DFT results

* IGZO in P2/m, Al_{Zn}-Vac_{O} associate, long-range-ordered alloy: r2SCAN meta-GGA binding energy E_b ((Al_{Zn}-Vac_{O})^3+ from Al_{Zn}^+ + Vac_{O}^2+, positive if bound) -0.84 eV, binding energy E_b ((Al_{Zn}-Vac_{O})^+ from Al_{Zn}^+ + Vac_{O}^0, positive if bound) -0.41 eV
* Zn0.625Cu0.375WO4 in P2/c, random alloy: r2SCAN meta-GGA alloy mixing energy E_mix 5.9 meV per atom, symmetric Margules parameter W 0.152 eV per shared site, net spin magnetic moment per atom 0.00 μB per atom, mass density 7.88 g/cc, deviation from Vegard's law, (V − V_Vegard)/V_Vegard -0.3 %
* rocksalt thulium arsenide, (100) facet, terminated by TmAs over TmAs: r2SCAN meta-GGA outward relaxation of surface Tm atoms relative to the slab center -0.11 angstrom, outward relaxation of surface As atoms relative to the slab center 0.07 angstrom
* Sr2FeSbO6 in I4/m, (110) facet, terminated by O over FeSbO2, from the bulk band edges: r2SCAN+U CBM depth below vacuum 3.66 eV
* titanium mononitride in Fm-3m, interstitial hydrogen (H_{i}) diffusion, rock-salt: r2SCAN meta-GGA migration barrier for 3D diffusion 0.43 eV
* iron trialuminide in P42/mnm, (111) facet, terminated by Al over 2 Al, from the bulk band edges: HSE06 hybrid DFT CBM depth below vacuum 4.02 eV
* Mg2Al2Se5 (magnesium aluminum selenide) in P-3m1: HSE06 hybrid DFT theoretical monolayer band gap 2.28 eV
* potassium metaarsenate in P212121, (001) facet, terminated by O over K, from the bulk band edges: r2SCAN meta-GGA ionisation energy 7.02 eV